Calculated properties

| crystal | space group | method | result | experiment |
|---|---|---|---|---|
| GaGeTe | R-3m | DFT-HSE06 | computed least direct gap 0.56 eV | - |
| NbOsSn | F-43m, No. 216 | PBEsol, quasi-harmonic to first order | mean linear thermal expansion at 300 K by PBEsol 6.9 10⁻⁶/K; mean linear thermal expansion from 300 to 1000 K by PBEsol 7.3 10⁻⁶/K; mean Grüneisen parameter at 300 K by PBEsol 1.82 | - |
| BiF4Na | R-3m, No. 166 | r2SCAN, of the electrons alone, at long wavelengths | refractive index 1.618; birefringence 0.038 | - |
| N3TiZr2 | Immm, No. 71 | DFT-r2SCAN | volume 11 Å³ per atom | - |
| LuCuSnS3 | Cmcm | DFT-r2SCAN | electronic permittivity 9.92; lowest optical vibration at Γ -71 cm⁻¹; highest vibration at Γ, with the longitudinal shift 298 cm⁻¹ | - |
| demicheleite-(I) (BiSI) | Pnma | rev-vdW-DF2 | density 6.61 g/cm³; energy above competing phases -17 meV/atom | density = 6.75 g/cm³ (paraelectric phase I, X-ray density) |
| LiMnSb | P4/nmm, No. 129 | r2SCAN+rVV10 | density-of-states mass of the electrons 1.15 mₑ; electron mass in the lightest direction 0.58 mₑ; electron mass in the heaviest direction 0.79 mₑ; electrons' distance to the next band at their edge 0.00 eV; density-of-states mass of the holes 1.72 mₑ; hole mass in the lightest direction 0.54 mₑ | - |
| Sb2Zn | P43212, No. 96 | r2SCAN+rVV10 | energy above competing phases 73 meV/atom | - |